First-principles data

1. orthorhombic PdPtAu4 [No. 38]: r2SCAN reflectivity (450 nm) 50 %, reflectivity (550 nm) 58 %, reflectivity (633 nm) 62 %, reflectivity (650 nm) 63 %
2. tetragonal Zr2NiCu3Si4 [No. 115]: r2SCAN reflectivity (450 nm) 50 %, reflectivity (550 nm) 53 %, reflectivity (633 nm) 54 %, reflectivity (650 nm) 54 %
3. orthorhombic Sc5Pd4Si6 [No. 71]: r2SCAN reflectivity (450 nm) 49 %, reflectivity (550 nm) 50 %, reflectivity (633 nm) 49 %, reflectivity (650 nm) 49 %
4. hexagonal Mg2InN [No. 194]: r2SCAN reflectivity (450 nm) 59 %, reflectivity (550 nm) 67 %, reflectivity (633 nm) 69 %, reflectivity (650 nm) 69 %
5. tetragonal Sr2MgIr4Sb3 [No. 115]: r2SCAN reflectivity (450 nm) 44 %, reflectivity (550 nm) 55 %, reflectivity (633 nm) 50 %, reflectivity (650 nm) 51 %
6. Sr2AgIn3 [Cm]: r2SCAN reflectivity (450 nm) 54 %, reflectivity (550 nm) 61 %, reflectivity (633 nm) 59 %, reflectivity (650 nm) 58 %
7. CaCuZn6 [P4/mmm]: r2SCAN reflectivity (450 nm) 77 %, reflectivity (550 nm) 82 %, reflectivity (633 nm) 85 %, reflectivity (650 nm) 86 %
8. orthorhombic La3Pt2Cu2Ge4 [No. 71]: r2SCAN reflectivity (450 nm) 38 %, reflectivity (550 nm) 44 %, reflectivity (633 nm) 43 %, reflectivity (650 nm) 43 %
9. tetragonal Co2ZnGa [No. 123]: r2SCAN reflectivity (450 nm) 49 %, reflectivity (550 nm) 53 %, reflectivity (633 nm) 52 %, reflectivity (650 nm) 52 %
10. NaPtF6 [R-3]: r2SCAN reflectivity (450 nm) 18 %, reflectivity (550 nm) 17 %, reflectivity (633 nm) 12 %, reflectivity (650 nm) 12 %
11. rhombohedral Ba2Mg15Zn2 [No. 166]: r2SCAN reflectivity (450 nm) 77 %, reflectivity (550 nm) 77 %, reflectivity (633 nm) 78 %, reflectivity (650 nm) 78 %
12. Hf2TiPd2Al5 [P4/mbm]: r2SCAN reflectivity (450 nm) 52 %, reflectivity (550 nm) 54 %, reflectivity (633 nm) 55 %, reflectivity (650 nm) 56 %
13. monoclinic Na2Cu2Se3 [No. 12]: r2SCAN reflectivity (450 nm) 12 %, reflectivity (550 nm) 14 %, reflectivity (633 nm) 23 %, reflectivity (650 nm) 26 %
14. hexagonal Zn5Ga [No. 189]: r2SCAN reflectivity (450 nm) 81 %, reflectivity (550 nm) 74 %, reflectivity (633 nm) 74 %, reflectivity (650 nm) 72 %
15. tetragonal Mg8In5Sn [No. 82]: r2SCAN reflectivity (450 nm) 82 %, reflectivity (550 nm) 81 %, reflectivity (633 nm) 82 %, reflectivity (650 nm) 82 %
16. orthorhombic Ca2RhO3 [No. 71]: r2SCAN reflectivity (450 nm) 16 %, reflectivity (550 nm) 15 %, reflectivity (633 nm) 16 %, reflectivity (650 nm) 21 %